First-principles data

formula; system; functional; remark; result
the aqueous cleavage of the Si-O bond of Si(CH3)(OH)2-OSiH3 (a cluster model of a low-k organosilicate) by water (helped by F⁻); 3 further explicit waters, etchant at 1 mol/L, associative path; ωB97M-V/SMD//B3LYP-D4; this method missed its lab check; "gas-phase electronic part of the Gibbs energy barrier at 25 °C -50.1 kJ/mol; continuum solvation part of the Gibbs energy barrier at 25 °C 65.0 kJ/mol; zero-point part of the Gibbs energy barrier at 25 °C 9.0 kJ/mol; thermal enthalpy part of the Gibbs energy barrier at 25 °C -6.3 kJ/mol; entropic (-TΔS) part of the Gibbs energy barrier at 25 °C 68.3 kJ/mol"
gaseous Hf(NMe2)2(OH); name: bis(dimethylamido)(hydroxo)hafnium; binary-encounter-Bethe (BEB) theory on G0W0 levels//ωB97X-D3(BJ); not checked against measurements; "total electron-impact ionization cross section at 8 eV 0.674 Å²; total electron-impact ionization cross section at 10 eV 1.77 Å²; total electron-impact ionization cross section at 12 eV 3.04 Å²; total electron-impact ionization cross section at 15 eV 5.65 Å²; total electron-impact ionization cross section at 20 eV 11.0 Å²; total electron-impact ionization cross section at 30 eV 18.4 Å²"